Calculated properties

dissociation of adsorbed (CH₃)₃CNH₂ into adsorbed CH₃C(CH₂)(CH₃)NH₂ and H on CH₂CHCHCH₂-precovered Ru(0001) (2.0 CH₂CHCHCH₂ per nm²), 1.02 nm² of surface per periodic cell / harmonic transition-state theory on rev-vdW-DF2 (remark: this method missed its lab check on clean surfaces' barriers; any barrier to entering the layer is left out; may be too fast, as any rise to the separated fragments isn't counted) / decadic logarithm of the reactive sticking coefficient at 300 °C in the absence of blocking by the layer: -1.3